monoclinic MgCd3Hg2Zn2Te8 (space group C2, no. 5) by PBE → average bond length from Cd to its 4 closest atoms 2.865 angstrom, average bond length from Mg to its 4 closest atoms 2.817 angstrom
monoclinic K2Cd2O3 (potassium cadmium oxide) (space group P21/c, no. 14) by PBEsol → average bond length from Cd to its 4 closest atoms 2.203 angstrom
monoclinic Zn4CdHgS6 (zinc cadmium mercury sulfide) (space group Pm, no. 6) by PBEsol → average bond length from Cd to its 4 closest atoms 2.498 angstrom, average bond length from Zn to its 4 closest atoms 2.339 angstrom
monoclinic ZnCd4HgS6 (zinc cadmium mercury sulfide) (space group Pm, no. 6) by PBEsol → average bond length from Cd to its 4 closest atoms 2.515 angstrom, average bond length from Zn to its 4 closest atoms 2.363 angstrom
monoclinic Mg2CdIn2SiO8 (space group Cm, no. 8) by PBE → average bond length from Cd to its 4 closest atoms 2.191 angstrom, average bond length from Mg to its 4 closest atoms 1.994 angstrom
monoclinic NaLaZnCd3P4 (space group Pm, no. 6) by PBEsol → average bond length from Cd to its 4 closest atoms 2.622 angstrom, average bond length from Zn to its 4 closest atoms 2.533 angstrom
monoclinic MgCdZn8Se10 (magnesium cadmium zinc selenide) (space group Pm, no. 6) by PBEsol → average bond length from Cd to its 4 closest atoms 2.592 angstrom, average bond length from Mg to its 4 closest atoms 2.525 angstrom
monoclinic MgCdZn2Si2O8 (space group C2, no. 5) by PBEsol → average bond length from Cd to its 4 closest atoms 2.135 angstrom, average bond length from Mg to its 4 closest atoms 2.009 angstrom
monoclinic Mg7CdS4Te2Se2 (space group Pm, no. 6) by PBEsol → average bond length from Cd to its 4 closest atoms 2.593 angstrom, average bond length from Mg to its 4 closest atoms 2.574 angstrom
monoclinic Mg3Cd3Te5Se (space group Cm, no. 8) by PBE → average bond length from Cd to its 4 closest atoms 2.829 angstrom, average bond length from Mg to its 4 closest atoms 2.794 angstrom
Zn3Cd2HgS6 (space group P1) by r2SCAN → average bond length from Cd to its 4 closest atoms 2.548 angstrom
monoclinic ordered Cd0.4Zn0.6O (space group Cm, no. 8) by PBEsol → average bond length from Cd to its 4 closest atoms 2.192 angstrom
NaLaZn3CdP4 (space group Pm) by PBEsol → average bond length from Cd to its 4 closest atoms 2.556 angstrom, average bond length from Zn to its 4 closest atoms 2.474 angstrom
monoclinic CdHg4ZnSe3Te3 (space group Cm, no. 8) by r2SCAN → average bond length from Cd to its 4 closest atoms 2.702 angstrom, average bond length from Hg to its 4 closest atoms 2.765 angstrom
monoclinic Hg4ZnCdTe6 (mercury zinc cadmium telluride) (space group C2, no. 5) by PBE → average bond length from Cd to its 4 closest atoms 2.893 angstrom
monoclinic ZnCd2Ga2GeO8 (space group Cm, no. 8) by PBE → average bond length from Cd to its 4 closest atoms 2.237 angstrom, average bond length from Zn to its 4 closest atoms 2.003 angstrom